Q: What does r²SCAN give for MgZnS2 [P-4m2, no. 115]?
A: The density is 3.036 g/cm^3, the average distance from each atom to its closest neighbor is 2.372 angstrom, the a is 3.896 angstrom, the unit cell dimension c is 5.541 angstrom and the shortest Zn–X distance (X any atom) is 2.352 angstrom.

Task: estimate the r²SCAN result for Rb2I2BrCl [Cm] (1 + 1 superlattice).
Answer: CBM effective mass 0.92 mₑ

Q: What does SCAN give for Sr2Pt2Al [Immm, no. 71]?
A: The D(E) averaged from about 0.2 eV below to about 0.2 eV above EF is 0.399 states/eV per atom.

Q: What does r²SCAN give for SnNi3Ge2 [P6/mmm]?
A: The lowest optical phonon frequency at Γ (imaginary shown as negative) is 70.61 cm^-1.

Task: estimate the GGA-PBEsol result for TaNb3Pt4 [Fmm2, no. 42].
Answer: cell volume per atom 15.9 Å^3/atom

Task: estimate the r²SCAN result for TiFeCoSi [F-43m, no. 216].
Answer: lowest optical phonon frequency at Γ (imaginary shown as negative) 256.1 cm^-1

Q: What does PET-MAD-S 1.6 (machine-learned potential) give for CaPdTe [P-6m2]?
A: The Voigt–Reuss–Hill shear modulus is 27.33 GPa, the aggregate Young's modulus Y (VRH) is 72.06 GPa, the C11 is 143.0 GPa, the C12 is 87.30 GPa, the C13 is 21.31 GPa and the C33 is 91.37 GPa.

Q: What does TPSS give for Ag2HfSe3 [Imm2]?
A: The directionally averaged hole effective mass (harmonic mean) is 0.515 mₑ.